{"formula": "NbMnCoGa", "case": "(110) film, about 10 Å thick, with Rh for the outermost Co", "xc": "r²SCAN", "magnetization M [μ_B/atom]": 0.8}